Calculations on CaBeO2 (P212121) with r2SCAN yield a bulk modulus B of 147 GPa. With r2SCAN, we obtain for Y3Fe5Al19 (Cmcm, #63) a bulk modulus B of 94 GPa. With r2SCAN, we obtain for Hf5NiAs3 (P63/mcm, #193) a bulk modulus B of 149 GPa. Calculations on NaSr17Cu18P18 (P-3m1, #164) with r2SCAN yield a bulk modulus B of 72 GPa. With r²SCAN+rVV10, we obtain for BaSb2B2O7 (R32, #155) a bulk modulus B of 85 GPa. Calculations on MgIrSb (F-43m, #216) with r2SCAN yield a bulk modulus B of 122 GPa. Calculations on Ca3Ga2N4 (C2/c) with r²SCAN+rVV10 yield a bulk modulus B of 121 GPa. With r²SCAN+rVV10, we obtain for LiCuAl2Te4 (I-4) a bulk modulus B of 44 GPa. With r2SCAN, we obtain for TiVIr2 (Cmcm, #63) a bulk modulus B of 253 GPa. With r²SCAN+U+rVV10, we obtain for CrOF (Pmn21, #31) a bulk modulus B of 177 GPa. With r2SCAN, we obtain for VCr2Si6 (C222) a bulk modulus B of 203 GPa. With r²SCAN+rVV10, we obtain for Zr5S2 (C2/c, #15) a bulk modulus B of 129 GPa.